{"compound": "VPdGe", "space_group": "P-62m", "method": "GGA-PBEsol", "remark": "not the ground state", "average DOS within approximately ±0.2 eV of the Fermi level [states/eV per atom]": 0.909, "spin polarization near the Fermi level [%]": 28.85, "maximum local spin moment [Bohr magnetons]": 1.038}
{"compound": "SiSn", "space_group": "P3m1", "method": "GGA-PBEsol", "average DOS within approximately ±0.2 eV of the Fermi level [states/eV per atom]": 0.200, "Drude ħω_p (rms average over x, y and z) [eV]": 2.168, "Drude plasma frequency for light polarized in the basal plane [eV]": 2.547, "unscreened plasma frequency along c [eV]": 1.062, "direction-averaged ρλ [10⁻¹⁶ Ω m²]": 53.16, "in-plane ρλ product [10⁻¹⁶ Ω m²]": 40.04}
{"compound": "Mg₂Zr₂Al", "space_group": "I4/mmm", "method": "r²SCAN", "average DOS within approximately ±0.2 eV of the Fermi level [states/eV per atom]": 0.601}
{"compound": "NbZr₂C", "space_group": "Cmcm", "method": "LDA", "average DOS within approximately ±0.2 eV of the Fermi level [states/eV per atom]": 0.877}
{"compound": "cubic Laves phase TaCr₂", "system": "+1% uniaxial strain along [111]", "method": "GGA-PBEsol", "average DOS within approximately ±0.2 eV of the Fermi level [states/eV per atom]": 1.010, "E_strain [meV/atom]": 0.997, "uniaxial stress (tension positive) [GPa]": 2.449}
{"compound": "WNbAs2P2", "space_group": "Cm", "method": "LDA", "average DOS within approximately ±0.2 eV of the Fermi level [states/eV per atom]": 0.444}
{"compound": "HfMoGe₂", "space_group": "Imm2", "method": "HSE", "average DOS within approximately ±0.2 eV of the Fermi level [states/eV per atom]": 0.565, "Fermi-surface average of v_F [10⁵ m/s]": 3.021}
{"compound": "SrAuSb", "space_group": "P-6m2", "method": "GGA-PBEsol", "average DOS within approximately ±0.2 eV of the Fermi level [states/eV per atom]": 0.287, "Fermi-surface average of v_F [10⁵ m/s]": 4.292, "isotropic shear modulus μ (Hill approximation) [GPa]": 26.34, "modulus of elasticity (Hill average) [GPa]": 68.15, "c11 [GPa]": 126.9, "c12 [GPa]": 68.66}
{"compound": "Ti₃Zn₂Sn", "space_group": "P4/mmm", "method": "r²SCAN", "average DOS within approximately ±0.2 eV of the Fermi level [states/eV per atom]": 0.848}
{"compound": "LaTi₂Al₄", "space_group": "I4/mmm", "method": "r²SCAN", "average DOS within approximately ±0.2 eV of the Fermi level [states/eV per atom]": 1.013}
{"compound": "AgZn₄Al₂", "space_group": "C2/m", "system": "on the lattice of MgZn4Al2", "method": "optPBE-vdW", "remark": "doubtful", "average DOS within approximately ±0.2 eV of the Fermi level [states/eV per atom]": 0.340}
{"compound": "Y₂CuAl", "space_group": "Fm-3m", "method": "MS0", "average DOS within approximately ±0.2 eV of the Fermi level [states/eV per atom]": 0.666, "Fermi-surface average of v_F [10⁵ m/s]": 3.300}
{"compound": "TiNb₂Si₂", "space_group": "P4/mbm", "method": "SOGGA11", "average DOS within approximately ±0.2 eV of the Fermi level [states/eV per atom]": 0.293}
{"compound": "Pt₆Zn₂N", "space_group": "Fm-3m", "system": "on the lattice of Ni6Zn2N", "method": "HSE", "average DOS within approximately ±0.2 eV of the Fermi level [states/eV per atom]": 0.384}
{"compound": "NbWMo4", "space_group": "Cmmm", "method": "GGA-PBEsol", "average DOS within approximately ±0.2 eV of the Fermi level [states/eV per atom]": 0.511, "isotropic shear modulus μ (Hill approximation) [GPa]": 120.1, "modulus of elasticity (Hill average) [GPa]": 313.8, "Drude ħω_p (rms average over x, y and z) [eV]": 7.391, "direction-averaged ρλ [10⁻¹⁶ Ω m²]": 7.853, "ν_H": 0.307}
{"compound": "BaPt₃Ge₂", "space_group": "P6/mmm", "method": "LDA", "remark": "doubtful", "average DOS within approximately ±0.2 eV of the Fermi level [states/eV per atom]": 0.609}